Relaxed structures from a DFT study of In on Si's site near the interface of amorphous SiO2 on amorphous InGaZnO4

They can include metastable forms and reference structures, such as a clean host or a free molecule. Learned potentials proposed many of the starting structures, and made any amorphous part.

A periodic cell (Ga20In21O150Si34Zn20, charge +2, net moment 1 μB), relaxed in r2SCAN:
245
Lattice="11 0 0 0 11 0 0 0 26.3236" pbc="T T T"
Si 9.322 10.111 0.125
O 4.707 10.29 0.143
O 7.626 9.988 0.188
O 6.718 1.913 0.423
O 9.768 0.565 0.541
O 1.549 7.482 0.524
Zn 8.845 2.166 0.588
O 4.64 3.769 0.601
Zn 0.462 5.795 0.552
Ga 6.269 0.172 0.718
O 2.139 2.518 0.741
O 2.045 10.413 0.834
In 5.393 5.817 0.921
O 9.562 6.032 1.001
O 6.631 7.489 1.154
O 10.004 9.043 1.175
In 8.623 7.578 1.875
Ga 0.91 8.759 1.867
Zn 3.021 3.888 1.964
O 9.096 3.299 2.141
In 1.881 1.023 2.191
O 1.097 4.771 2.192
O 6.037 10.83 2.494
Zn 4.594 9.417 2.635
O 4.308 5.45 2.699
O 2.703 8.48 2.829
Ga 10.721 3.662 2.857
O 10.977 7.526 3.107
O 6.002 2.897 3.181
O 0.7 10.262 3.184
O 3.488 10.956 3.343
O 0.503 2.084 3.383
O 3.16 2.553 3.441
Zn 7.858 2.568 3.364
Zn 3.666 7.029 3.746
O 8.147 8.551 3.653
Ga 5.564 4.565 3.792
Zn 0.848 5.961 3.84
Zn 7.451 10.326 3.769
O 7.019 5.691 3.937
In 5.026 1.245 3.992
O 8.547 0.917 4.11
Ga 2.244 9.843 4.141
O 5.119 8.287 4.248
O 10.386 4.603 4.496
In 10.613 0.636 4.608
Zn 6.841 7.474 4.839
In 9.956 8.226 4.778
O 2.408 6.179 4.977
Ga 2.49 2.188 5.131
O 6.253 10.946 5.253
O 1.661 0.55 5.447
In 8.429 4.998 5.367
O 4.767 4.579 5.457
O 7.323 3.23 5.593
O 2.596 9.049 5.723
O 10.001 10 5.76
O 4.164 1.811 5.903
O 8.629 6.999 5.913
Zn 5.079 9.407 5.906
In 7.921 1.228 6.202
O 0.203 7.185 6.18
O 10.076 1.909 6.258
O 1.856 3.557 6.263
Zn 10.865 3.698 6.274
Ga 3.145 4.952 6.265
Ga 1.956 7.529 6.529
Ga 5.687 3.56 6.736
O 6.23 8.03 6.894
O 9.468 4.82 7.326
In 2.052 10.506 7.29
O 3.157 6.405 7.434
O 6.151 1.854 7.478
Ga 9.979 6.713 7.507
O 4.269 10.149 7.539
Ga 4.542 0.973 7.621
O 6.567 4.982 7.673
Zn 9.907 9.965 7.671
O 7.891 10.713 7.811
O 4.02 3.927 7.906
Zn 5.366 6.595 8.004
Ga 7.44 8.863 7.989
O 1.691 8.619 8.24
Zn 10.443 1.718 8.252
O 0.315 0.001 8.42
O 2.822 1.254 8.357
O 8.576 2.243 8.44
O 9.187 8.236 8.359
Ga 2.459 3.056 8.491
Ga 7.963 4.037 8.548
O 0.623 3.268 8.763
O 0.357 6.212 8.8
Ga 7.051 1.167 9.063
In 2.339 6.942 9.437
O 4.463 7.522 9.473
O 5.244 0.589 9.633
Ga 10.774 4.695 9.619
O 6.616 3.143 9.749
O 6.865 8.932 9.748
In 4.767 9.534 9.735
Zn 4.934 4.153 9.906
Zn 0.963 9.574 9.928
O 8.928 4.789 9.971
O 3.217 3.076 10.298
O 3.427 5.618 10.734
O 6.236 5.753 10.742
O 2.831 10.104 10.665
O 7.76 0.526 10.75
In 3.13 1.106 10.847
O 10.365 10.196 10.847
In 8.575 9.175 10.884
O 1.383 7.947 11.13
O 0.451 4.842 11.345
Ga 7.952 5.687 11.342
O 9.704 2.258 11.421
In 7.679 2.61 11.438
Ga 4.827 6.701 11.414
Zn 2.311 4.248 11.557
O 9.001 7.159 11.688
Ga 10.656 0.74 11.845
O 1.308 1.528 11.936
O 4.665 8.562 11.909
In 0.202 6.792 12.414
O 5.906 2.52 12.482
Zn 10.272 3.782 12.578
O 8.044 4.33 12.653
In 2.666 8.882 12.699
O 3.652 1.131 12.949
O 7.783 9.428 12.861
O 4.662 5.916 13.268
Ga 5.722 9.23 13.332
O 6.014 0.064 13.407
O 9.982 10.988 13.442
Si 5.144 1.459 13.478
O 2.58 4.182 13.489
O 2.182 6.846 13.469
O 6.553 7.59 13.579
Zn 8 0.151 13.665
O 10.422 5.384 13.73
Zn 8.475 7.776 13.693
O 10.355 8.296 13.709
O 1.353 10.028 13.783
In 1.963 2.085 13.938
Si 3.176 5.641 13.934
O 10.879 2.611 14.05
Si 10.823 9.777 14.195
O 8.283 1.932 14.27
In 6.825 3.464 14.325
O 4.187 9.157 14.513
O 5.214 2.225 14.87
O 8.366 6.39 15.036
Si 9.647 2.431 15.069
Si 9.668 5.434 15.164
In 5.93 6.498 15.167
O 9.132 3.917 15.524
O 3.605 5.755 15.532
O 10.318 9.903 15.738
O 2.109 2.261 15.92
O 6.514 4.672 15.954
Si 4.072 9.792 16.047
O 2.824 10.795 16.198
O 9.975 1.451 16.285
O 10.758 5.857 16.256
O 5.473 10.574 16.269
O 7.96 10.837 16.6
Si 9.575 10.936 16.743
O 6.186 7.567 16.817
Si 2.494 1.17 17.025
O 4.452 3.876 17.078
Si 3.497 5.18 17.087
O 3.901 8.69 17.213
Si 6.529 0.232 17.293
O 6.336 1.848 17.388
O 1.954 4.933 17.461
Si 0.465 5.574 17.668
O 3.794 1.541 17.938
Si 5.001 2.608 17.945
Si 4.995 7.673 17.883
O 1.308 0.969 18.097
O 4.194 6.262 18.056
O 0.603 7.031 18.348
O 10.047 10.687 18.251
O 10.551 4.566 18.536
O 6.382 10.652 18.794
Si 0.035 0.717 19.039
O 10.142 2.051 19.273
O 5.632 8.185 19.292
O 5.371 3.156 19.422
O 2.601 8.136 19.722
Si 10.346 3.56 19.788
Si 1.15 7.421 19.806
Si 5.802 9.676 19.945
O 0.497 0.083 20.437
O 3.123 4.085 20.375
O 4.295 10.026 20.448
O 1.299 6.054 20.645
O 0.157 8.455 20.553
O 0.669 3.524 20.702
Si 4.697 3.904 20.676
O 9.096 4.063 20.707
O 5.27 5.404 20.904
Si 3.324 8.854 20.991
Si 1.782 4.594 21.105
O 6.7 9.778 21.279
Si 0.632 9.782 21.373
O 4.076 7.688 21.84
O 2.163 9.555 21.867
O 4.92 3.045 22.026
Si 5.041 6.428 22.135
Si 8.808 3.964 22.295
O 6.509 6.986 22.471
O 7.499 3.072 22.571
O 1.984 4.679 22.697
O 10.751 9.98 22.687
Si 6.69 10.385 22.803
O 6.016 0.856 22.854
O 8.927 8.083 22.879
Si 6.063 2.452 23.002
O 10.147 3.405 23.008
O 8.575 5.428 23.027
Si 7.898 6.904 23.244
O 8.255 10.63 23.17
O 4.414 5.567 23.392
Si 9.412 9.544 23.427
Si 2.952 5.048 23.918
O 5.995 9.409 23.873
O 5.729 2.881 24.536
Si 10.565 3.425 24.575
O 2.358 6.331 24.734
O 0.732 2.339 24.829
O 2.974 3.691 24.823
O 7.621 6.946 24.857
O 9.729 9.504 25.006
O 2.814 9.084 25.092
O 2.977 0.913 25.169
O 10.901 4.915 25.174
O 9.123 3.163 25.32
Si 2.236 2.366 25.443
In 8.71 5.26 25.642
In 6.189 8.45 25.631
Si 2.746 7.568 25.708
Si 3.121 10.461 25.925
Si 5.933 3.224 26.099
O 4.301 7.287 26.19
O 6.867 4.563 26.314

A periodic cell (Ga20In21O150Si34Zn20, charge +2, net moment 1 μB), relaxed in r2SCAN:
245
Lattice="11 0 0 0 11 0 0 0 26.3236" pbc="T T T"
O 6.891 4.538 0.081
Si 9.325 10.098 0.101
O 7.627 9.958 0.16
O 4.689 10.27 0.222
O 6.699 1.887 0.402
O 9.737 0.559 0.524
O 1.553 7.461 0.539
Zn 8.824 2.165 0.622
O 4.63 3.765 0.6
Zn 0.461 5.781 0.567
Ga 6.286 0.147 0.73
O 2.146 2.49 0.758
In 5.407 5.805 0.949
O 2.022 10.386 0.855
O 9.56 6.027 1.014
O 6.622 7.498 1.192
O 10.011 9.041 1.162
In 8.631 7.583 1.882
Ga 0.934 8.76 1.862
Zn 3.035 3.868 1.975
In 1.92 1.007 2.223
O 9.093 3.268 2.187
O 1.11 4.747 2.19
O 6.113 10.813 2.516
Zn 4.662 9.391 2.628
O 4.34 5.422 2.719
O 2.765 8.461 2.814
Ga 10.74 3.636 2.864
O 0.008 7.52 3.094
O 6.039 2.869 3.186
O 0.746 10.234 3.216
O 3.549 10.937 3.339
O 0.5 2.046 3.361
O 3.187 2.536 3.459
Zn 7.898 2.554 3.475
Zn 3.719 7.016 3.746
O 8.181 8.548 3.67
Ga 5.609 4.54 3.8
Zn 0.876 5.95 3.834
Zn 7.501 10.32 3.827
O 7.068 5.661 3.946
In 5.088 1.212 4.009
Ga 2.312 9.805 4.126
O 8.592 0.896 4.216
O 5.175 8.266 4.264
O 10.433 4.575 4.504
In 10.68 0.623 4.65
In 9.994 8.227 4.771
Zn 6.882 7.435 4.87
O 2.453 6.167 4.95
Ga 2.598 2.19 5.178
O 6.298 10.913 5.299
In 8.475 4.969 5.389
O 1.746 0.564 5.451
O 4.83 4.585 5.472
O 7.377 3.186 5.582
O 2.658 9.031 5.719
O 10.112 9.976 5.793
O 4.287 1.833 5.931
O 8.662 6.978 5.898
Zn 5.12 9.346 5.941
O 0.225 7.151 6.135
In 7.973 1.22 6.32
O 10.164 1.913 6.295
O 1.947 3.555 6.295
Zn 10.953 3.714 6.287
Ga 3.213 4.982 6.27
Ga 1.961 7.518 6.493
Ga 5.732 3.531 6.742
O 6.287 7.982 6.944
O 9.542 4.797 7.32
In 2.142 10.513 7.273
O 3.049 6.377 7.449
Ga 10.003 6.709 7.486
O 4.335 10.147 7.541
O 6.241 1.873 7.577
Ga 4.645 0.965 7.685
O 6.675 4.918 7.696
Zn 9.991 9.95 7.708
O 4.115 3.933 7.921
O 7.988 10.706 7.877
Ga 7.504 8.883 7.974
O 1.677 8.665 8.217
O 2.884 1.266 8.329
Zn 10.515 1.739 8.275
Zn 5.677 6.577 8.292
O 9.235 8.232 8.32
O 0.396 0.04 8.412
O 8.652 2.212 8.451
Ga 2.529 3.069 8.466
Ga 8.039 3.985 8.602
O 0.691 3.292 8.753
O 0.349 6.26 8.788
Ga 7.111 1.213 9.29
In 2.321 6.96 9.393
O 4.433 7.572 9.458
O 5.253 0.606 9.64
Ga 10.807 4.718 9.58
O 6.88 8.887 9.721
Zn 5.04 4.057 9.842
In 4.827 9.549 9.752
O 6.774 3.12 9.886
O 8.973 4.879 9.948
Zn 1.006 9.603 9.905
O 3.312 3.064 10.273
O 6.204 5.856 10.475
O 3.393 5.631 10.642
O 2.899 10.096 10.677
O 10.385 10.258 10.723
In 3.217 1.104 10.842
O 7.829 0.537 10.94
In 8.523 9.335 10.896
O 1.412 8.027 11.097
Ga 7.902 5.768 11.227
O 9.819 2.463 11.318
O 0.578 4.93 11.252
Ga 4.767 6.693 11.312
Zn 2.407 4.235 11.513
Ga 10.627 0.841 11.686
In 7.787 2.632 11.721
O 8.943 7.228 11.659
O 1.322 1.57 11.857
O 4.738 8.458 12.03
O 5.748 2.374 12.299
In 0.22 6.838 12.312
Zn 10.687 3.729 12.516
O 7.618 4.57 12.612
In 2.698 8.956 12.721
O 7.667 9.358 12.867
O 3.623 0.926 12.954
O 4.609 5.633 13.109
O 9.906 0.008 13.239
Zn 7.929 0.191 13.392
O 2.462 4.13 13.447
O 2.233 6.844 13.378
Si 5.105 1.389 13.457
Ga 5.728 9.085 13.539
O 5.985 0.004 13.571
O 10.431 5.372 13.569
Zn 8.525 7.767 13.646
O 10.411 8.368 13.559
O 1.325 10.184 13.734
In 5.905 4.057 13.78
In 1.932 1.921 13.905
O 8.187 2.028 13.909
Si 3.125 5.578 13.891
O 10.84 2.548 14.042
O 6.616 7.561 14.133
Si 10.779 9.864 14.061
O 4.069 9.19 14.542
O 5.01 2.389 14.697
Si 9.444 2.464 14.88
Si 9.923 5.365 15.101
O 8.903 6.623 15.247
O 9.115 3.982 15.396
O 3.485 5.65 15.476
O 10.193 9.977 15.575
O 6.646 4.523 15.725
O 2.128 2.207 15.863
In 6.963 6.537 15.918
O 9.633 1.483 16.136
O 0.155 5.499 16.115
Si 3.986 9.763 16.093
O 5.357 10.592 16.293
O 2.714 10.714 16.354
Si 9.444 10.952 16.638
O 7.852 10.677 16.683
Si 2.462 1.182 17.042
O 4.601 3.857 16.988
Si 3.607 5.131 17.016
O 3.949 8.601 17.211
Si 6.445 0.155 17.339
O 6.456 7.802 17.291
O 6.331 1.775 17.421
O 2.153 4.822 17.643
Si 0.63 5.392 17.649
O 3.769 1.583 17.925
Si 5.024 2.596 17.925
O 4.4 6.198 17.942
Si 5.023 7.689 18.018
O 1.252 1.138 18.099
O 10.064 10.712 18.094
O 0.621 6.894 18.264
O 10.621 4.448 18.494
O 6.202 10.584 18.838
Si 10.985 0.712 18.978
O 10.05 1.993 19.32
O 5.35 3.179 19.402
O 5.41 8.164 19.523
Si 1.088 7.331 19.745
O 2.542 8.058 19.719
Si 10.344 3.503 19.788
Si 5.64 9.696 20.06
O 0.475 10.975 20.314
O 3.104 4.062 20.423
O 0.05 8.364 20.436
O 1.216 5.981 20.62
O 4.133 10.037 20.573
O 0.661 3.439 20.713
Si 4.683 3.901 20.675
O 9.115 4.078 20.7
O 5.24 5.41 20.901
Si 3.206 8.783 21.026
Si 1.742 4.545 21.122
Si 0.503 9.691 21.278
O 6.582 9.834 21.355
O 3.963 7.637 21.898
O 1.986 9.412 21.874
O 4.939 3.038 22.015
Si 4.979 6.408 22.149
Si 8.801 3.949 22.285
O 7.514 3.016 22.537
O 6.434 6.99 22.504
O 10.572 9.977 22.537
O 1.924 4.672 22.715
O 8.849 8.057 22.902
Si 6.584 10.392 22.894
O 5.945 0.873 22.977
Si 6.064 2.47 23.021
O 10.135 3.407 23.021
O 8.513 5.403 23.015
Si 7.832 6.869 23.258
O 8.147 10.597 23.276
O 4.377 5.512 23.391
Si 9.334 9.526 23.423
Si 2.917 5.011 23.927
O 5.865 9.401 23.93
O 5.763 2.981 24.535
Si 10.549 3.406 24.59
O 2.953 3.646 24.818
O 2.348 6.296 24.76
O 0.711 2.314 24.854
O 7.573 6.9 24.876
O 9.764 9.505 24.979
O 2.822 9.056 25.119
O 2.965 0.876 25.193
O 10.886 4.897 25.191
O 9.107 3.146 25.337
Si 2.221 2.331 25.46
In 8.703 5.242 25.663
Si 2.748 7.535 25.723
In 6.164 8.423 25.657
Si 3.115 10.431 25.958
Si 5.935 3.225 26.118
O 4.302 7.251 26.203

A periodic cell (Ga20In21O150Si34Zn20, charge +3), relaxed in r2SCAN:
245
Lattice="11 0 0 0 11 0 0 0 26.3236" pbc="T T T"
O 6.882 4.545 0.059
Si 9.296 10.101 0.098
O 7.605 9.967 0.155
O 4.673 10.271 0.225
O 6.697 1.895 0.411
O 9.709 0.563 0.545
O 1.535 7.468 0.536
Zn 8.809 2.178 0.632
O 4.627 3.767 0.601
Zn 0.444 5.79 0.563
Ga 6.268 0.156 0.728
O 2.144 2.496 0.756
In 5.392 5.81 0.932
O 2.005 10.386 0.853
O 9.534 6.024 1.003
O 6.594 7.511 1.19
O 9.985 9.049 1.163
In 8.598 7.583 1.872
Ga 0.928 8.769 1.855
Zn 3.029 3.873 1.97
In 1.913 1.011 2.219
O 9.076 3.266 2.202
O 1.094 4.752 2.183
O 6.101 10.815 2.516
Zn 4.652 9.393 2.611
O 4.332 5.427 2.711
O 2.775 8.466 2.812
Ga 10.734 3.641 2.867
O 0.008 7.522 3.081
O 6.027 2.875 3.186
O 0.741 10.231 3.216
O 0.471 2.036 3.339
O 3.542 10.943 3.334
O 3.167 2.542 3.462
Zn 7.881 2.555 3.497
Zn 3.718 7.017 3.742
O 8.171 8.553 3.665
Ga 5.599 4.55 3.794
Zn 0.87 5.954 3.83
Zn 7.486 10.322 3.827
O 7.06 5.67 3.948
In 5.078 1.215 4.006
Ga 2.308 9.809 4.123
O 8.578 0.896 4.22
O 5.182 8.262 4.27
O 10.428 4.574 4.506
In 10.674 0.631 4.655
In 9.993 8.235 4.753
O 2.446 6.174 4.944
Zn 6.884 7.443 4.886
Ga 2.6 2.196 5.187
O 6.283 10.908 5.299
In 8.47 4.971 5.389
O 1.74 0.573 5.453
O 4.824 4.591 5.466
O 7.37 3.186 5.577
O 2.672 9.036 5.715
O 10.124 9.976 5.785
O 4.29 1.84 5.934
O 8.648 6.989 5.878
Zn 5.097 9.345 5.946
O 0.211 7.15 6.122
In 7.963 1.225 6.331
O 10.145 1.917 6.305
O 1.943 3.56 6.302
Zn 10.946 3.718 6.299
Ga 3.209 4.994 6.266
Ga 1.949 7.526 6.485
Ga 5.721 3.537 6.741
O 6.293 7.986 6.944
O 9.532 4.814 7.312
In 2.138 10.517 7.274
O 3.035 6.386 7.441
Ga 10.009 6.714 7.492
O 4.338 10.152 7.547
O 6.239 1.883 7.59
Ga 4.645 0.969 7.69
O 6.67 4.923 7.694
Zn 9.997 9.951 7.699
O 4.109 3.939 7.913
O 8.006 10.713 7.869
Ga 7.509 8.901 7.972
O 1.656 8.667 8.198
O 2.88 1.271 8.325
Zn 10.498 1.737 8.282
Zn 5.704 6.589 8.329
O 9.234 8.233 8.31
O 0.392 0.044 8.422
Ga 2.515 3.078 8.446
O 8.641 2.232 8.478
Ga 8.028 4.004 8.611
O 0.676 3.295 8.743
O 0.353 6.257 8.786
Ga 7.09 1.25 9.324
In 2.323 6.97 9.383
O 4.425 7.587 9.453
Ga 10.803 4.718 9.583
O 5.244 0.618 9.652
O 6.886 8.916 9.718
Zn 5.014 4.086 9.83
In 4.831 9.557 9.777
O 6.752 3.144 9.909
O 8.971 4.897 9.945
Zn 0.997 9.607 9.899
O 3.293 3.07 10.258
O 6.218 5.908 10.455
O 3.42 5.623 10.607
O 2.883 10.095 10.661
O 10.393 10.268 10.741
In 3.182 1.106 10.805
In 8.525 9.361 10.904
O 7.847 0.589 10.961
O 1.407 8.027 11.082
Ga 7.909 5.801 11.225
O 9.839 2.494 11.338
O 0.576 4.94 11.253
Ga 4.771 6.698 11.33
Zn 2.408 4.253 11.494
Ga 10.626 0.854 11.694
In 7.801 2.679 11.743
O 8.953 7.256 11.66
O 1.32 1.585 11.852
O 4.739 8.481 12.019
In 0.196 6.863 12.303
O 5.767 2.422 12.367
Zn 10.711 3.749 12.54
O 7.615 4.606 12.598
In 2.692 8.96 12.714
O 3.62 0.916 12.909
O 7.672 9.395 12.859
O 4.584 5.653 13.086
O 9.909 0.033 13.25
Zn 7.929 0.22 13.4
O 2.443 4.138 13.427
O 2.215 6.855 13.365
Si 5.078 1.39 13.456
Ga 5.725 9.111 13.541
O 5.978 0.029 13.592
O 10.437 5.386 13.569
O 10.4 8.39 13.562
Zn 8.511 7.815 13.673
O 1.322 10.195 13.724
In 5.907 4.101 13.828
In 1.964 1.945 13.893
O 8.207 2.053 13.921
Si 3.108 5.589 13.883
O 10.867 2.553 14.05
O 6.626 7.611 14.148
Si 10.778 9.883 14.071
O 4.053 9.195 14.53
O 4.888 2.404 14.68
Si 9.466 2.482 14.897
Si 9.926 5.397 15.105
O 8.902 6.651 15.233
O 9.176 3.993 15.419
O 3.454 5.632 15.466
O 10.199 9.99 15.586
O 6.566 4.582 15.675
O 2.172 2.181 15.87
In 6.937 6.503 15.912
O 9.655 1.491 16.143
O 0.157 5.566 16.116
Si 3.967 9.747 16.087
O 5.326 10.591 16.291
O 2.681 10.679 16.362
O 7.833 10.709 16.629
Si 9.43 10.963 16.637
O 4.457 3.78 17.026
Si 3.587 5.129 17.012
Si 2.452 1.141 17.066
O 6.457 7.853 17.235
O 3.936 8.575 17.195
Si 6.431 0.158 17.32
O 6.285 1.774 17.414
O 2.13 4.909 17.67
Si 0.602 5.452 17.659
O 4.463 6.174 17.894
O 3.747 1.501 17.978
Si 4.972 2.564 17.955
Si 5.038 7.682 17.988
O 1.198 1.137 18.067
O 10.007 10.728 18.113
O 0.565 6.947 18.285
O 10.595 4.488 18.487
O 6.234 10.57 18.818
Si 10.938 0.735 18.979
O 10.022 2.031 19.306
O 5.322 3.156 19.421
O 5.435 8.151 19.492
O 2.529 8.069 19.715
Si 10.32 3.541 19.779
Si 1.065 7.361 19.76
Si 5.661 9.686 20.036
O 0.447 0.018 20.318
O 3.083 4.085 20.42
O 0.045 8.403 20.461
O 4.15 10.031 20.527
O 1.195 6.009 20.63
O 0.637 3.467 20.703
Si 4.659 3.908 20.679
O 9.096 4.111 20.704
O 5.229 5.415 20.897
Si 3.206 8.802 21.01
Si 1.721 4.567 21.118
Si 0.507 9.733 21.286
O 6.587 9.821 21.343
O 3.965 7.657 21.884
O 2.003 9.468 21.855
O 4.905 3.058 22.03
Si 4.97 6.42 22.139
Si 8.783 3.966 22.286
O 7.489 3.043 22.537
O 6.43 6.996 22.496
O 10.587 10.005 22.559
O 1.905 4.677 22.715
O 5.938 0.88 22.936
O 8.85 8.073 22.898
Si 6.58 10.4 22.873
Si 6.043 2.476 23.011
O 10.111 3.406 23.023
O 8.508 5.414 23.047
Si 7.825 6.891 23.255
O 8.143 10.61 23.262
O 4.362 5.535 23.386
Si 9.332 9.544 23.416
Si 2.906 5.019 23.919
O 5.858 9.42 23.919
O 5.748 2.958 24.537
Si 10.544 3.405 24.584
O 2.95 3.656 24.816
O 2.326 6.295 24.762
O 0.709 2.322 24.851
O 7.561 6.93 24.875
O 9.749 9.526 24.979
O 2.807 9.061 25.115
O 2.958 0.88 25.194
O 10.866 4.904 25.182
O 9.114 3.145 25.356
Si 2.221 2.339 25.456
In 8.687 5.256 25.628
In 6.138 8.434 25.645
Si 2.73 7.539 25.716
Si 3.1 10.434 25.954
Si 5.929 3.226 26.112
O 4.285 7.256 26.194

A periodic cell (Ga20In21O150Si34Zn20, charge +1), relaxed in r2SCAN:
245
Lattice="11 0 0 0 11 0 0 0 26.3236" pbc="T T T"
O 6.881 4.552 0.089
Si 9.315 10.104 0.104
O 7.616 9.979 0.16
O 4.676 10.294 0.217
O 6.688 1.902 0.4
O 9.738 0.571 0.493
Zn 8.817 2.172 0.62
O 4.615 3.781 0.597
Zn 0.45 5.789 0.592
O 1.546 7.471 0.551
Ga 6.274 0.163 0.732
O 2.119 2.504 0.751
O 2.007 10.405 0.834
In 5.413 5.824 0.966
O 9.553 6.029 1.041
O 6.667 7.491 1.189
O 10 9.053 1.169
In 8.664 7.592 1.949
Ga 0.923 8.775 1.884
Zn 3.02 3.889 1.966
In 1.877 1.017 2.215
O 9.092 3.229 2.213
O 1.086 4.753 2.216
O 6.099 10.828 2.513
Zn 4.616 9.423 2.627
O 4.34 5.436 2.719
O 2.703 8.487 2.836
Ga 10.719 3.638 2.906
O 10.957 7.524 3.107
O 6.06 2.89 3.191
O 0.733 10.288 3.175
O 3.514 10.958 3.311
O 0.521 2.076 3.437
O 3.203 2.565 3.436
Zn 7.905 2.498 3.502
Zn 3.687 7.038 3.735
O 8.19 8.563 3.741
Ga 5.606 4.554 3.808
Zn 0.832 5.954 3.874
Zn 7.417 10.309 3.894
In 5.053 1.24 3.975
O 7.068 5.68 3.97
O 5.155 8.277 4.21
Ga 2.266 9.858 4.157
O 8.592 0.836 4.268
O 10.38 4.579 4.537
In 10.675 0.617 4.702
In 9.996 8.204 4.839
O 2.437 6.181 4.936
Zn 6.833 7.445 4.884
Ga 2.586 2.239 5.145
O 6.162 10.938 5.293
O 1.809 0.587 5.42
In 8.431 4.995 5.439
O 4.817 4.637 5.469
O 7.325 3.189 5.622
O 2.716 9.023 5.711
O 10.732 9.831 5.806
O 4.302 1.935 5.916
Zn 5.019 9.337 5.926
O 8.641 7.02 5.99
O 0.218 7.02 6.159
O 10.12 1.897 6.331
O 1.913 3.577 6.272
Zn 10.911 3.689 6.334
Ga 3.188 5.007 6.261
In 7.92 1.258 6.367
Ga 1.93 7.542 6.505
Ga 5.666 3.523 6.737
O 6.22 7.942 6.887
In 2.064 10.501 7.248
O 9.473 4.78 7.343
O 8.277 10.437 7.272
O 3.026 6.387 7.447
Ga 4.576 0.974 7.611
Ga 10.026 6.658 7.562
O 4.306 10.16 7.574
O 6.179 1.853 7.671
O 6.629 4.915 7.698
Zn 10.112 9.845 7.654
Ga 7.543 8.845 7.78
O 4.045 3.922 7.89
O 1.624 8.634 8.188
O 2.837 1.263 8.257
Zn 10.396 1.679 8.318
Zn 5.72 6.615 8.347
Ga 2.438 3.047 8.41
O 9.226 8.163 8.435
O 0.389 0.043 8.45
O 8.515 2.176 8.519
Ga 8.01 4.013 8.606
O 0.601 3.261 8.682
O 0.367 6.189 8.838
In 2.354 6.939 9.398
Ga 6.86 1.469 9.524
O 4.416 7.623 9.455
O 6.911 9.21 9.491
Ga 10.831 4.646 9.659
In 4.826 9.596 9.736
O 5.129 0.687 9.758
Zn 4.876 4.104 9.778
Zn 1.022 9.603 9.924
O 6.658 3.326 9.967
O 8.991 4.822 9.979
O 3.169 3.05 10.22
O 6.411 6.248 10.42
O 3.62 5.558 10.573
In 8.604 9.102 10.678
O 2.871 10.086 10.68
O 10.34 10.225 10.681
In 3.167 1.104 10.822
O 7.817 0.805 11.016
O 1.464 7.98 11.086
Ga 7.983 5.814 11.231
O 9.912 2.541 11.327
O 0.708 4.907 11.257
Ga 4.874 6.751 11.325
Ga 10.557 0.826 11.6
Zn 2.564 4.267 11.578
O 9.117 7.203 11.625
In 7.878 2.83 11.805
O 1.29 1.444 11.854
O 4.772 8.53 11.995
In 0.284 6.815 12.333
O 5.767 2.489 12.38
Zn 10.979 3.652 12.579
O 7.585 4.712 12.637
O 7.682 9.363 12.569
In 2.731 8.973 12.704
O 3.663 0.92 12.912
Zn 7.944 0.225 13.058
O 4.66 5.775 13.118
O 9.938 0.02 13.205
O 2.268 6.943 13.421
O 6.03 0.052 13.541
Si 5.124 1.412 13.459
O 2.528 4.247 13.464
O 10.528 5.313 13.547
O 10.483 8.396 13.534
Ga 5.758 9.186 13.489
Zn 8.559 7.882 13.585
O 8.255 2.035 13.848
O 1.349 10.243 13.806
In 1.839 1.45 13.938
In 5.88 4.119 13.878
Si 3.179 5.675 13.918
O 10.929 2.465 14.087
Si 10.771 9.889 14.055
O 6.72 7.839 14.242
O 4.068 9.231 14.506
O 5.011 2.362 14.735
Si 9.483 2.443 14.858
Si 9.945 5.36 15.053
O 8.932 6.623 15.103
O 9.203 3.958 15.369
O 3.524 5.706 15.509
O 10.17 9.979 15.562
O 6.505 4.687 15.691
O 2.24 2.002 15.818
In 7.005 6.583 15.862
O 9.614 1.471 16.132
O 0.132 5.572 16.113
Si 4.023 9.683 16.094
O 5.344 10.588 16.291
O 2.706 10.536 16.481
Si 9.416 10.946 16.632
O 7.834 10.668 16.712
O 4.4 3.744 17.044
Si 3.613 5.137 17.037
Si 2.495 1.05 17.082
O 4.103 8.46 17.135
Si 6.425 0.152 17.344
O 6.297 1.769 17.438
O 6.623 7.683 17.436
Si 0.596 5.454 17.642
O 2.128 4.94 17.655
O 3.78 1.442 17.995
Si 4.965 2.548 17.954
O 4.479 6.12 17.998
Si 5.143 7.596 18.044
O 1.241 1.119 18.087
O 10.053 10.707 18.087
O 0.53 6.946 18.284
O 10.613 4.471 18.482
O 6.189 10.565 18.84
Si 10.968 0.711 18.967
O 10.053 2.008 19.297
O 5.315 3.144 19.425
O 5.399 8.147 19.555
O 2.494 8.087 19.704
Si 10.337 3.52 19.767
Si 1.04 7.36 19.752
Si 5.627 9.685 20.063
O 0.446 10.993 20.32
O 3.089 4.098 20.438
O 0.013 8.387 20.471
O 1.187 6.009 20.623
O 4.119 10.034 20.57
O 0.646 3.464 20.707
Si 4.666 3.903 20.681
O 9.1 4.072 20.682
O 5.253 5.401 20.911
Si 3.182 8.787 21.01
Si 1.719 4.576 21.123
Si 0.487 9.714 21.293
O 6.561 9.846 21.365
O 3.925 7.624 21.877
O 1.975 9.431 21.872
O 4.908 3.044 22.03
Si 4.962 6.414 22.14
Si 8.781 3.962 22.265
O 7.494 3.029 22.528
O 6.405 7.021 22.507
O 10.569 10.004 22.563
O 1.896 4.704 22.72
O 8.829 8.078 22.886
Si 6.572 10.404 22.902
O 5.931 0.885 22.991
Si 6.046 2.483 23.024
O 10.111 3.433 23.02
O 8.49 5.426 22.964
Si 7.815 6.883 23.238
O 8.137 10.615 23.276
O 4.362 5.522 23.385
Si 9.319 9.538 23.426
Si 2.903 5.025 23.927
O 5.865 9.413 23.947
O 5.756 3.002 24.537
Si 10.528 3.435 24.588
O 0.69 2.339 24.843
O 2.939 3.655 24.81
O 2.355 6.305 24.779
O 7.57 6.902 24.859
O 9.737 9.489 24.984
O 2.82 9.063 25.119
O 2.946 0.892 25.178
O 10.872 4.924 25.193
O 9.091 3.175 25.343
Si 2.2 2.344 25.453
In 8.693 5.271 25.686
Si 2.747 7.549 25.741
In 6.183 8.431 25.671
Si 3.104 10.447 25.95
Si 5.924 3.241 26.122
O 4.303 7.275 26.23
